First-principles data

formula, space group, case, functional, remark, result
Y2SiGeO7, P43, -, SevenNet-0+D3(BJ) (machine-learned potential), -, Hill shear modulus 56.45 GPa; modulus of elasticity (Hill average) 149.4 GPa; maximum phonon frequency at Γ (simulation cell) 949.5 cm⁻¹; ΔH_mix relative to Y2Ge2O7 (P43212) and Y2Si2O7 (P43212) 1.865 meV per atom; Poisson's ratio (Hill) 0.323; polycrystalline longitudinal sound velocity 6.844 km s⁻¹
alpha-germanium(II) telluride, -, "Ti incorporated on the Ge sublattice, 1 in every 16 substituted", DFT-PBEsol, -, ΔE_sub -0.22 eV
ordered CuTe0.5Se1.5, Cc, -, PET-OMat-S (machine-learned potential), without LO-TO splitting, highest phonon wavenumber at q = 0 (without LO–TO splitting) 200 cm⁻¹
ZrTi2N3, P-3m1, "O incorporated on the N sublattice (site 2 of 4), 1 in every 24 substituted", DFT-PBEsol, -, electronic DOS in a window of about ±0.4 eV centered on the Fermi energy 0.380 states/eV per atom
Fe4Ni3Pt, I4/mmm, -, DFT-PBEsol, -, mean atomic volume 11.5 Å3/atom
CaAgCuSi2, I-4m2, "(100) face, 4.1 Å thick film", AM05, -, vacuum work function 3.38 eV
MgZrCo2, Fm-3m, -, DFT-PBEsol, -, lattice parameter a 6.089 Å
RhCo, P2/m, "(001) face, 18.9 Å thick film", DFT-PBEsol, -, electronic DOS in a window of about ±0.2 eV centered on the Fermi energy 1.526 states/eV per atom; spin polarization around the Fermi energy -16.61 %; largest local magnetic moment (spin contribution) 1.811 μ_B
Pd4Au2Cu5, C2/m, -, optB88-vdW, doubtful: it includes the strain energy of another functional's geometry, ΔEf -0.07 eV per atom
ordered Sn0.5Ge0.1875Si0.3125, Pm, "As incorporated on the Sn sublattice (site 2 of 8), 1 in every 16 substituted", DFT (LDA), doubtful: it includes the strain energy of another functional's geometry, ΔE_sub 0.12 eV
La2AuGe, P4/mmm, -, r2SCAN+SOC, -, calculated electronic band gap 0.00 eV
ordered ScIn0.8Ga0.2, P4/mmm, "(101) face, 9.4 Å thick film", DFT-HSE06, -, calculated electronic band gap 0.00 eV
post-perovskite calcium iridate, -, "(110) face, 12.1 Å thick film", DFT-HSE06, doubtful, EA 4.93 eV
SrCuNiP2, I-4m2, "(100) surface, 8.0 Å film", DFT (LDA), -, vacuum work function 3.76 eV
CsBeBr3, Cmc2_1, "(010) face, 7.1 Å thick film", DFT-HSE06, -, calculated minimum direct energy gap 5.775 eV
Pd3Se2, R3, "P incorporated on the Se sublattice, 1 in every 14 substituted", MACE-MPA-0 (machine-learned potential), -, ΔE_sub -0.57 eV